{"compound": "Cl-substituted monolayer MoS2 (2.9 Cl per nm² on S sites)", "system": "recoil ejection of MoCl2 from the surface, kick along the outward normal to the group MoCl2 as a whole with ligands that it shared with its neighbours, which has 4 Mo-S and 4 Cl-Mo bonds to the surface and whose Mo lies 1.90 Å below the highest atom, 1.40 nm² cell at 0 K, one trajectory after a recoil of 13.12 eV", "method": "r2SCAN molecular dynamics", "restoring force on the MoCl2 group at t = 14.8 fs [eV/Å]": 7.73, "restoring force on the MoCl2 group at t = 30.71 fs [eV/Å]": 5.44, "restoring force on the MoCl2 group at t = 49.44 fs [eV/Å]": 2.15, "restoring force on the MoCl2 group at t = 72.46 fs [eV/Å]": 1.79, "restoring force on the MoCl2 group at t = 97.45 fs [eV/Å]": 2.10, "restoring force on the MoCl2 group at t = 125.57 fs [eV/Å]": 1.69}
{"compound": "initially bare Mo(110), then modified (added Cl: 7.2 per nm²)", "system": "recoil ejection of MoCl2 from the surface, kick along the outward normal to the group MoCl2 as a whole with ligands that it shared with its neighbours, which has 10 Mo-Mo and 4 Cl-Mo bonds to the surface and whose Mo lies 1.90 Å below the highest atom, 0.84 nm² cell at 0 K, one trajectory after a recoil of 9.827 eV", "method": "r2SCAN molecular dynamics", "restoring force on the MoCl2 group at t = 190.78 fs [eV/Å]": 0.76, "restoring force on the MoCl2 group at t = 257.76 fs [eV/Å]": 0.30}